| crystal | case | theory | remark | result |
|---|---|---|---|---|
| H/Si(001)-(2×1) | reaction SiCl2(g) + H* → SiHCl2* (insertion in a surface bond) at a surface Ge atom next to Si, 2.36 nm² cell | HSE06-D3(BJ)//r2SCAN+rVV10 | not checked against measurements | ΔE_ads before reaction (negative if bound) -0.78 eV; energy of reaction, from isolated reactants to product -2.30 eV |
| silicon (001)-2x1 passivated with chlorine except at the sites involved | reaction C2H4(g) → C2H4* (addition to dangling bonds; one C atom bonds to each site) at the two atoms of one dimer (bare Si and bare Si), 2.36 nm² cell | HSE06-D3(BJ)//r2SCAN+rVV10 with a ωB97M-V cluster correction | not checked against measurements | pre-reaction adsorption energy (negative = energetically favorable) -0.98 eV; reaction energy ΔEr with respect to the isolated reactants -2.65 eV |